Simulation summary

When L12 Ag₃In is calculated with rSCAN, the theoretical band gap is 0.00 eV.